Relaxed structures from a DFT study of the reaction SiH2I2* → SiH2I* + I* on Si-terminated CoSi2(111) precovered with 6.3 CH2CHCH2 per nm²

They can include metastable forms and reference structures, such as a clean host or a free molecule. Learned potentials proposed many of the starting structures, and made any amorphous part.

A slab (C21Co36H35Si72), relaxed in rev-vdW-DF2 with the first 54 atoms held:
164
Lattice="11.3475 0 0 -5.6737 9.8272 0 0 0 30" pbc="T T F"
Si 0 2.184 6
Si 3.783 2.184 6
Si 7.565 2.184 6
Si -1.891 5.46 6
Si 1.891 5.46 6
Si 5.674 5.46 6
Si -3.782 8.735 6
Si 0 8.735 6
Si 3.783 8.735 6
Co 1.891 1.092 6.772
Co 5.674 1.092 6.772
Co 9.456 1.092 6.772
Co 0 4.368 6.772
Co 3.783 4.368 6.772
Co 7.565 4.368 6.772
Co -1.891 7.643 6.772
Co 1.891 7.643 6.772
Co 5.674 7.643 6.772
Si 0 0 7.544
Si 3.783 0 7.544
Si 7.565 0 7.544
Si -1.891 3.276 7.544
Si 1.891 3.276 7.544
Si 5.674 3.276 7.544
Si -3.783 6.552 7.544
Si 0 6.552 7.544
Si 3.783 6.552 7.544
Si 1.891 1.092 9.088
Si 5.674 1.092 9.088
Si 9.456 1.092 9.088
Si 0 4.368 9.088
Si 3.783 4.368 9.088
Si 7.565 4.368 9.088
Si -1.891 7.643 9.088
Si 1.891 7.643 9.088
Si 5.674 7.643 9.088
Co 0 0 9.861
Co 3.783 0 9.861
Co 7.565 0 9.861
Co -1.891 3.276 9.861
Co 1.891 3.276 9.861
Co 5.674 3.276 9.861
Co -3.783 6.552 9.861
Co 0 6.552 9.861
Co 3.783 6.552 9.861
Si 0 2.184 10.633
Si 3.783 2.184 10.633
Si 7.565 2.184 10.633
Si -1.891 5.46 10.633
Si 1.891 5.46 10.633
Si 5.674 5.46 10.633
Si -3.782 8.735 10.633
Si 0 8.735 10.633
Si 3.783 8.735 10.633
Si 1.86 3.25 12.144
Si 5.665 3.261 12.128
Si 3.785 6.538 12.138
Si -1.933 9.78 12.147
Si 1.91 9.814 12.12
Si -1.889 3.293 12.157
Si -3.757 6.547 12.156
Si -0.04 6.515 12.157
Si -5.649 9.798 12.167
Co -0.024 8.71 12.877
Co 3.73 2.141 12.98
Co 7.54 2.154 12.997
Co 1.856 5.428 12.985
Co 5.657 5.435 13.014
Co 3.763 8.707 13.019
Co -0.03 2.18 13.059
Co -1.904 5.49 13.16
Co -3.738 8.668 13.175
Si 5.647 1.052 13.453
Si 9.443 1.067 13.538
Si 3.767 4.347 13.509
Si 7.553 4.34 13.54
Si 1.855 7.636 13.484
Si 1.863 1.059 13.577
Si 0 4.378 13.643
Si 5.66 7.629 13.572
Si -1.773 7.695 13.808
Si 4.486 2.554 15.177
Si 2.586 5.828 15.222
Si 0.393 9.006 15.153
Si 8.208 2.489 15.266
Si 0.696 2.574 15.31
Si 6.33 5.803 15.298
Si 4.399 9.085 15.333
Si -1.288 5.808 15.428
Co 6.348 1.377 15.539
Si -3.134 9.046 15.486
Co 2.609 1.451 15.633
Co 10.164 1.468 15.625
Co 4.462 4.731 15.623
Co 2.44 8.055 15.598
Co 8.213 4.664 15.651
Co 6.298 7.984 15.685
Co 0.706 4.804 15.894
Co -1.325 7.947 16.379
Si 0.694 6.971 16.47
Si 8.183 0.361 16.629
Si 4.489 0.519 16.606
Si -1.277 3.563 16.605
Si 2.655 3.605 16.551
Si 6.328 3.58 16.59
Si 4.386 6.915 16.642
Si 0.659 0.409 16.667
Si -3.291 6.751 16.799
C 0.762 4.508 18.023
C -0.316 7.596 18.241
C 1.984 3.658 18.321
C -1.432 8.541 18.324
H 6.788 2.133 18.416
C -0.618 3.958 18.356
H 6.59 5.773 18.393
H 2.996 6.11 18.414
C 4.486 0.182 18.476
C 8.639 0.569 18.52
C 6.431 3.173 18.473
H 0.918 5.485 18.493
C 3.715 6.947 18.487
H 3.12 7.866 18.525
H 3.902 9.814 18.532
C 0.779 0.009 18.575
H 8.938 1.627 18.616
C 7.398 6.493 18.611
H 0.633 8.047 18.572
H 5.769 8.968 18.624
H 1.73 2.645 18.655
H -3.879 9.422 18.664
H 4.301 2.781 18.814
H -1.25 4.75 18.774
H -0.532 6.659 18.762
H -2.31 8.157 18.841
H 7.238 3.748 18.948
H 6.896 7.429 18.881
H 5.434 0.429 18.973
H 3.664 0.698 18.986
H -0.593 3.122 19.07
H 2.642 4.113 19.076
C 5.196 3.181 19.296
C 7.817 0.168 19.696
C 4.517 6.785 19.729
H 1.821 8.95 19.748
C 0.493 0.868 19.756
H -0.529 1.249 19.847
H -2.804 4.983 19.755
H 5.026 5.829 19.847
C -3.172 6.012 19.784
C 5.108 3.581 20.569
H 2.378 0.757 20.746
C 7.515 0.956 20.736
C 4.614 7.68 20.721
H 4.114 8.65 20.695
C 1.349 1.127 20.753
H 7.826 2.003 20.771
C -2.945 6.72 20.9
H -3.315 7.743 21.016
H 4.165 3.53 21.118
H 5.97 3.99 21.104
H 6.939 0.585 21.584
H 1.049 1.728 21.613
H 5.214 7.463 21.607
H -2.388 6.297 21.737
